| Crystal | Symmetry | Case | Method | Remark | Result |
|---|---|---|---|---|---|
| tetragonal Ru₂CuZn₉ | P4/mmm | neutral antisite copper on the zinc sublattice (CuZn) (site 3 of 4), supercell size: 48 atoms | v2-sregTM | - | near-Fermi-level density of states (DOS, window half-width ≈ 0.4 eV) 0.409 states/eV per atom |
| rhombohedral RuCo₃Cu | R3m | - | PET-OMat-S (machine-learned potential) | without LO-TO splitting | highest optical phonon frequency at Γ 271 1/cm |
| orthorhombic Ag₂SnS₂Te (100) | Cmc2₁ | film 18.4 angstroms in thickness | GAM | - | calculated lowest direct band-gap energy E_dir 1.081 eV |
| orthorhombic Hf₅Zn (010) | Cmmm | film 19.4 angstroms in thickness | r²SCAN+SOC | - | near-Fermi-level density of states (DOS, window half-width ≈ 0.2 eV) 1.121 states/eV per atom |